Simulation summary

1. Hf3TiNi2Pd2Ge4 (#35): Meep, on r²SCAN with the gap of HSE06 wire-grid extinction ratio at 365 nm 49.9 dB, wire-grid transmittance at 365 nm 60 %
2. CrMn4Cu2Al5Si6 (#99), gap: HSE06, wavelength: 365, period: 100, width: 27, height: 150: Meep, on r²SCAN wire-grid extinction ratio at 365 nm 49.5 dB, wire-grid transmittance at 365 nm 66 %